At the r2SCAN with independent particles and HSE06's gap, where absorption reaches 1 per μm level, Li3Ca2PN4 (space group P2_1) (gap: HSE06, wavelength: 589, thickness: 500) (remark: by direct transitions alone, 0.07 eV above the indirect gap) shows a photon energy at which absorption reaches 1 per μm of 3.83 eV.